| Crystal | Space group | Case | Method | Remark | Result | experimental value |
|---|---|---|---|---|---|---|
| M'-lutetium tantalate | - | +1.5% biaxial strain in the (010) plane | HSE06+BSE | - | reflectance at 589 nm 14.12 %; refractive index at 589 nm 2.204 | - |
| Ge2SiTi3V2Zr | No. 38 | - | r2SCAN | - | reflectance at 589 nm 54.98 %; refractive index at 589 nm 2.523; extinction coefficient at 589 nm 3.163; refractive index at 193 nm 1.736; extinction coefficient at 193 nm 2.150 | - |
| intermetallic Ta5AgIn4 | No. 123 | at 16 GPa | MGGAC | doubtful | reflectance at 589 nm 58.70 %; refractive index at 589 nm 2.333; extinction coefficient at 589 nm 3.389; extinction coefficient at 193 nm 2.309 | - |
| intermetallic TaFeGa5 | No. 123 | -2.25% biaxial strain in the (001) plane, other dimensions held | r2SCAN | - | reflectance at 589 nm 47.88 %; refractive index at 589 nm 3.314; extinction coefficient at 589 nm 2.612; refractive index at 193 nm 2.026; extinction coefficient at 193 nm 3.254 | - |
| Ge3Hf4Sn | No. 35 | - | LAK | - | reflectance at 589 nm 47.55 %; refractive index at 589 nm 3.330; extinction coefficient at 589 nm 2.578; refractive index at 193 nm 1.740; extinction coefficient at 193 nm 2.582 | - |
| intermetallic V4Mo3Cu | No. 123 | - | PBEsol | - | reflectance at 589 nm 61.09 %; refractive index at 589 nm 3.624; extinction coefficient at 589 nm 3.985; refractive index at 193 nm 0.785; extinction coefficient at 193 nm 2.679 | - |
| intermetallic NbCoPtAl | No. 216 | - | PBEsol | - | reflectance at 589 nm 44.74 %; refractive index at 589 nm 3.538; extinction coefficient at 589 nm 2.240; refractive index at 193 nm 1.845; extinction coefficient at 193 nm 2.379 | - |
| rock salt mercury oxide | - | started as rocksalt | PBEsol | - | reflectance at 589 nm 30.54 %; refractive index at 589 nm 2.907; extinction coefficient at 589 nm 1.215; extinction coefficient at 193 nm 1.566 | HgO (montroydite, Pnma): refractive index 2.5 (at 589 nm) |